First-principles data

Crystal & Symmetry & Theory & Electron effective mass [m0] \\
\hline
HNaSe & P2$_{1}$/m, no. 11 & DFT-r2SCAN & 0.30 \\